First-principles data

monoclinic Nb6C5, relaxed using the r2SCAN functional, c the shortest axis and b the longest / HSE / resistivity-mean free path product ρλ in the constant-λ approximation (from the orientationally averaged conductivity): 16.6 ×10⁻¹⁶ Ω m²
cubic LiPtIn2 (No. 225), relaxed using the r2SCAN functional / r2SCAN with spin–orbit coupling / ρ₀λ product (constant mean free path approximation): 12.6 ×10⁻¹⁶ Ω m²
alpha-platinum dibismuthide, structure optimized with r2SCAN, axes chosen so that c > b > a / LAK (remark: without dispersion, so weakly bound layers or chains may lie too far apart) / (ρ₀λ)_a, constant mean free path: 47.3 ×10⁻¹⁶ Ω m² / ρλ along the b axis at constant λ: 43.9 ×10⁻¹⁶ Ω m² / ρ₀λ product along c (constant mean free path approximation): 41.9 ×10⁻¹⁶ Ω m² / resistivity-mean free path product ρλ in the constant-λ approximation (from the orientationally averaged conductivity): 44.3 ×10⁻¹⁶ Ω m²
hexagonal Lu5Si3 (No. 193), relaxed using the r2SCAN functional / HSE / (ρ₀λ)_a, constant mean free path: 40.2 ×10⁻¹⁶ Ω m² / ρ₀λ product along c (constant mean free path approximation): 30.2 ×10⁻¹⁶ Ω m² / resistivity-mean free path product ρλ in the constant-λ approximation (from the orientationally averaged conductivity): 36.2 ×10⁻¹⁶ Ω m²
cubic Ag2ScAl (No. 225), relaxed using the r2SCAN functional / LAK / ρ₀λ product (constant mean free path approximation): 15.2 ×10⁻¹⁶ Ω m²
orthorhombic ReCoB (No. 62), at the r2SCAN equilibrium geometry, lattice constants ordered b < a < c / GGA-PBEsol / (ρ₀λ)_a, constant mean free path: 22.0 ×10⁻¹⁶ Ω m² / ρλ along the b axis at constant λ: 8.27 ×10⁻¹⁶ Ω m² / ρ₀λ product along c (constant mean free path approximation): 17.0 ×10⁻¹⁶ Ω m² / resistivity-mean free path product ρλ in the constant-λ approximation (from the orientationally averaged conductivity): 13.3 ×10⁻¹⁶ Ω m²
cubic HgTl (No. 221), relaxed using the r2SCAN functional / LAK / ρ₀λ product (constant mean free path approximation): 9.09 ×10⁻¹⁶ Ω m²
D019 MoRh3 (P63/mmc), r2SCAN structure / GGA-PBEsol / (ρ₀λ)_a, constant mean free path: 9.70 ×10⁻¹⁶ Ω m² / ρ₀λ product along c (constant mean free path approximation): 7.85 ×10⁻¹⁶ Ω m² / resistivity-mean free path product ρλ in the constant-λ approximation (from the orientationally averaged conductivity): 8.99 ×10⁻¹⁶ Ω m²
monoclinic NbRh (No. 10), at the r2SCAN equilibrium geometry, lattice constants ordered b < a < c / GGA-PBEsol (remark: the lattice has imaginary phonons at 295 K in one or more functionals) / resistivity-mean free path product ρλ in the constant-λ approximation (from the orientationally averaged conductivity): 7.71 ×10⁻¹⁶ Ω m²
orthorhombic La3Ru8B6 (No. 69), structure optimized with r2SCAN, axes chosen so that c > b > a / GGA-PBEsol / (ρ₀λ)_a, constant mean free path: 10.7 ×10⁻¹⁶ Ω m² / ρλ along the b axis at constant λ: 19.1 ×10⁻¹⁶ Ω m² / ρ₀λ product along c (constant mean free path approximation): 20.3 ×10⁻¹⁶ Ω m² / resistivity-mean free path product ρλ in the constant-λ approximation (from the orientationally averaged conductivity): 15.4 ×10⁻¹⁶ Ω m²
Nb2AlC MAX phase (P63/mmc), r2SCAN structure / LAK / (ρ₀λ)_a, constant mean free path: 10.0 ×10⁻¹⁶ Ω m² / ρ₀λ product along c (constant mean free path approximation): 43.5 ×10⁻¹⁶ Ω m² / resistivity-mean free path product ρλ in the constant-λ approximation (from the orientationally averaged conductivity): 13.5 ×10⁻¹⁶ Ω m²
monoclinic BaAs3 (No. 12), DFT structure at the r2SCAN level, a axis longest and c shortest / GGA-PBEsol (remark: without dispersion, so weakly bound layers or chains may lie too far apart; it has a gap, or nearly one, in some functional, so may be no metal) / resistivity-mean free path product ρλ in the constant-λ approximation (from the orientationally averaged conductivity): 136 ×10⁻¹⁶ Ω m²
L21 Ni2HfAl, relaxed using the r2SCAN functional / GGA-PBEsol / ρ₀λ product (constant mean free path approximation): 9.34 ×10⁻¹⁶ Ω m²
tetragonal Ta2Be (No. 140) / GGA-PBEsol (remark: not checked against measurements) / (ρ₀λ)_a, constant mean free path: 13.6 ×10⁻¹⁶ Ω m² / ρ₀λ product along c (constant mean free path approximation): 7.36 ×10⁻¹⁶ Ω m² / orientation-averaged ρ₀λ figure of merit in the constant-mean-free-path approximation: 10.6 ×10⁻¹⁶ Ω m²
tetragonal Ru2Al3 (No. 139) / r²SCAN (remark: not checked against measurements) / (ρ₀λ)_a, constant mean free path: 13.8 ×10⁻¹⁶ Ω m² / ρ₀λ product along c (constant mean free path approximation): 31.7 ×10⁻¹⁶ Ω m² / orientation-averaged ρ₀λ figure of merit in the constant-mean-free-path approximation: 17.0 ×10⁻¹⁶ Ω m²
cubic Au2ScAl (No. 225) / r2SCAN with spin–orbit coupling (remark: not checked against measurements; the phonons aren't converged; the lattice has imaginary phonons at 295 K in one or more functionals) / ρ₀λ product (constant mean free path approximation): 10.8 ×10⁻¹⁶ Ω m²
L12 TaIr3 / r2SCAN with spin–orbit coupling (remark: not checked against measurements) / ρ₀λ product (constant mean free path approximation): 14.5 ×10⁻¹⁶ Ω m²
hexagonal Zr2Ni12P7 (No. 174), relaxed using the r2SCAN functional / r2SCAN with spin–orbit coupling / (ρ₀λ)_a, constant mean free path: 59.5 ×10⁻¹⁶ Ω m² / ρ₀λ product along c (constant mean free path approximation): 23.6 ×10⁻¹⁶ Ω m² / resistivity-mean free path product ρλ in the constant-λ approximation (from the orientationally averaged conductivity): 39.5 ×10⁻¹⁶ Ω m²
cubic LaRhSi (No. 198), relaxed using the r2SCAN functional / HSE / ρ₀λ product (constant mean free path approximation): 37.8 ×10⁻¹⁶ Ω m²
beta-LiAl (Fd-3m), r2SCAN structure / HSE / ρ₀λ product (constant mean free path approximation): 51.7 ×10⁻¹⁶ Ω m²
orthorhombic ZrPtSi (No. 62), at the r2SCAN equilibrium geometry, lattice constants ordered b < a < c / HSE (remark: its Fermi surface is small, so slight doping could change this greatly) / (ρ₀λ)_a, constant mean free path: 208 ×10⁻¹⁶ Ω m² / ρλ along the b axis at constant λ: 107 ×10⁻¹⁶ Ω m² / ρ₀λ product along c (constant mean free path approximation): 201 ×10⁻¹⁶ Ω m² / resistivity-mean free path product ρλ in the constant-λ approximation (from the orientationally averaged conductivity): 157 ×10⁻¹⁶ Ω m²
trigonal Pd2In3 (No. 164), relaxed using the r2SCAN functional / HSE / (ρ₀λ)_a, constant mean free path: 13.0 ×10⁻¹⁶ Ω m² / ρ₀λ product along c (constant mean free path approximation): 19.0 ×10⁻¹⁶ Ω m² / resistivity-mean free path product ρλ in the constant-λ approximation (from the orientationally averaged conductivity): 14.5 ×10⁻¹⁶ Ω m²
rock-salt tin monoarsenide (No. 225) / r²SCAN (remark: not checked against measurements; the phonons aren't converged) / ρ₀λ product (constant mean free path approximation): 9.63 ×10⁻¹⁶ Ω m²
B33 HfNi, r²SCAN geometry, a < c < b setting / LAK / (ρ₀λ)_a, constant mean free path: 11.2 ×10⁻¹⁶ Ω m² / ρλ along the b axis at constant λ: 14.8 ×10⁻¹⁶ Ω m² / ρ₀λ product along c (constant mean free path approximation): 17.0 ×10⁻¹⁶ Ω m² / resistivity-mean free path product ρλ in the constant-λ approximation (from the orientationally averaged conductivity): 13.9 ×10⁻¹⁶ Ω m²
rhombohedral Li5Sn2 (No. 166), relaxed using the r2SCAN functional / LAK / (ρ₀λ)_a, constant mean free path: 23.6 ×10⁻¹⁶ Ω m² / ρ₀λ product along c (constant mean free path approximation): 26.6 ×10⁻¹⁶ Ω m² / resistivity-mean free path product ρλ in the constant-λ approximation (from the orientationally averaged conductivity): 24.5 ×10⁻¹⁶ Ω m²
orthorhombic CaMgPb (No. 62), at the r2SCAN equilibrium geometry, lattice constants ordered b < a < c / LAK (remark: its Fermi surface is small, so slight doping could change this greatly) / (ρ₀λ)_a, constant mean free path: 212 ×10⁻¹⁶ Ω m² / ρλ along the b axis at constant λ: 159 ×10⁻¹⁶ Ω m² / ρ₀λ product along c (constant mean free path approximation): 137 ×10⁻¹⁶ Ω m² / resistivity-mean free path product ρλ in the constant-λ approximation (from the orientationally averaged conductivity): 164 ×10⁻¹⁶ Ω m²
cubic Sc4Ir7Ge6 (No. 229), relaxed using the r2SCAN functional / GGA-PBEsol / ρ₀λ product (constant mean free path approximation): 24.6 ×10⁻¹⁶ Ω m²
orthorhombic LaRhGe2 (No. 63), relaxed using the r2SCAN functional, c the shortest axis and b the longest / r²SCAN / (ρ₀λ)_a, constant mean free path: 12.4 ×10⁻¹⁶ Ω m² / ρλ along the b axis at constant λ: 43.3 ×10⁻¹⁶ Ω m² / ρ₀λ product along c (constant mean free path approximation): 10.2 ×10⁻¹⁶ Ω m² / resistivity-mean free path product ρλ in the constant-λ approximation (from the orientationally averaged conductivity): 14.9 ×10⁻¹⁶ Ω m²
orthorhombic Nb5B6 (No. 65), r²SCAN geometry, a < c < b setting / HSE / (ρ₀λ)_a, constant mean free path: 11.9 ×10⁻¹⁶ Ω m² / ρλ along the b axis at constant λ: 12.9 ×10⁻¹⁶ Ω m² / ρ₀λ product along c (constant mean free path approximation): 14.2 ×10⁻¹⁶ Ω m² / resistivity-mean free path product ρλ in the constant-λ approximation (from the orientationally averaged conductivity): 12.9 ×10⁻¹⁶ Ω m²
NiAs-type rhodium monotelluride, relaxed using the r2SCAN functional / HSE / (ρ₀λ)_a, constant mean free path: 14.8 ×10⁻¹⁶ Ω m² / ρ₀λ product along c (constant mean free path approximation): 7.60 ×10⁻¹⁶ Ω m² / resistivity-mean free path product ρλ in the constant-λ approximation (from the orientationally averaged conductivity): 11.2 ×10⁻¹⁶ Ω m²
Ni8Bi8SI (P4), r2SCAN structure / HSE / (ρ₀λ)_a, constant mean free path: 73.8 ×10⁻¹⁶ Ω m² / ρ₀λ product along c (constant mean free path approximation): 12.9 ×10⁻¹⁶ Ω m² / resistivity-mean free path product ρλ in the constant-λ approximation (from the orientationally averaged conductivity): 28.6 ×10⁻¹⁶ Ω m²
hexagonal ZrNiAl (No. 189), relaxed using the r2SCAN functional / r²SCAN / (ρ₀λ)_a, constant mean free path: 103 ×10⁻¹⁶ Ω m² / ρ₀λ product along c (constant mean free path approximation): 9.29 ×10⁻¹⁶ Ω m² / resistivity-mean free path product ρλ in the constant-λ approximation (from the orientationally averaged conductivity): 23.6 ×10⁻¹⁶ Ω m²